Simulation summary

adsorbed CH2N on Al-terminated Ni2Al3(10-11) by rev-vdW-DF2 → shortest C–Al bond length between adsorbate and surface 2.03 Å, shortest N–Al bond length between adsorbate and surface 1.92 Å, intra-adsorbate C–H bond length 1.10 Å, intra-adsorbate C–N bond length 1.51 Å